First-principles data

rhombohedral ScNb3(PO4)6 (R3, No. 146), free holes by r²SCAN+SOC (remark: The holes are so heavy that they may hop rather than move in bands, which the calculation assumes) -> 300 K Seebeck coefficient when doped to 1e+18 carriers per cubic centimeter 768 μV K⁻¹, 300 K Seebeck coefficient when doped to 1e+19 carriers per cubic centimeter 570 μV K⁻¹, 300 K Seebeck coefficient when doped to 1e+20 carriers per cubic centimeter 371 μV K⁻¹, 300 K Seebeck coefficient when doped to 1e+21 carriers per cubic centimeter 169 μV K⁻¹
monoclinic SrSnS2 (P21/c, No. 14) by r²SCAN+SOC -> number density of carriers of each sign without doping at 900 K 4.3e+15 per cm³